Calculations on tetragonal CFe4Ga4 in I4/mmm with MACE-MPA-0 (machine-learned potential) yield an enthalpy of formation of 0.23 eV atom⁻¹.
Calculations on tetragonal AsBa2Cd2F2Sb in P4mm with PBEsol yield an enthalpy of formation of -1.86 eV atom⁻¹.
With rev-vdW-DF2, we obtain for Hf4WSe6Te4 in P3m1 an enthalpy of formation of -0.90 eV atom⁻¹.
With rev-vdW-DF2, we obtain for trigonal Pt3S3Se2Te in P3m1 an enthalpy of formation of -0.40 eV atom⁻¹.
Calculations on cubic Fe3Sn in Pm-3m with PBEsol yield an enthalpy of formation of 0.07 eV atom⁻¹.
With HSE06, we obtain for trigonal Al3Co4Ti2 in P-3m1 an enthalpy of formation of -0.60 eV atom⁻¹.
With SOGGA, we obtain for V3Cr2Al in P4/mmm (remark: doubtful: it includes the strain energy of another functional's geometry) an enthalpy of formation of -0.11 eV atom⁻¹.
Calculations on Mn4FeCoAl6 in Amm2 with HSE06 (remark: doubtful) yield an enthalpy of formation of -0.16 eV atom⁻¹.
Calculations on orthorhombic GeHgSe in Pmn21 with LDA yield an enthalpy of formation of -0.09 eV atom⁻¹.
With OFR2, we obtain for orthorhombic AsCdPbSb in I212121 (remark: doubtful: it includes the strain energy of another functional's geometry) an enthalpy of formation of 0.03 eV atom⁻¹.
Calculations on cubic NbPdSe in P213 with rSCAN (remark: doubtful: it includes the strain energy of another functional's geometry) yield an enthalpy of formation of -0.19 eV atom⁻¹.
Calculations on hexagonal ordered La2In0.5Ga0.5N in P-6m2 with LDA yield an enthalpy of formation of -0.94 eV atom⁻¹.
With LDA, we obtain for orthorhombic MnN3Sr3 in Cmcm (remark: doubtful: it includes the strain energy of another functional's geometry) an enthalpy of formation of -1.21 eV atom⁻¹.
With PBEsol, we obtain for monoclinic La3O14Ta2Y3 in C2 an enthalpy of formation of -3.49 eV atom⁻¹.
With PET-OMAD-S (machine-learned potential), we obtain for trigonal ordered PbSe0.5Te0.5 in P-3m1 an enthalpy of formation of -0.29 eV atom⁻¹.
With PBEsol, we obtain for trigonal CuMnNaSeTe in P3m1 an enthalpy of formation of -0.38 eV atom⁻¹.